crystal; symmetry; case; theory; remark; result
VTiO4; P2_1/m, monoclinic; -4.5% biaxial strain parallel to (100); PBE+U; -; magnetic moment 0.17 Bohr magnetons per atom
Li5PS4Cl2; Amm2; -0.5% biaxial strain in the (001) plane; DFT (r2SCAN); -; "harmonic average of the effective mass of holes over crystal directions 1.418 m₀; energy difference ΔE with respect to the unstrained lattice 0.283 meV per atom; average in-plane stress (tensile positive) -0.386 GPa"
CrAu4; I4/m; +0.5% uniaxial strain along [100]; DFT (PBE); -; "cell parameter along the c axis 4.073 Å; density 16.02 g cm⁻³; mean nearest-neighbour distance 2.876 Å; minimum first-shell distance around Cr 2.886 Å; maximum first-shell bond length around chromium 2.926 Å; strain averaged over the two transverse directions -0.205 %"
L12 Ni3Ge; Pm-3m, cubic; at p = 2 GPa; DFT (PBE); doubtful; density of states within about 0.2 eV of the Fermi energy 0.475 states/eV per atom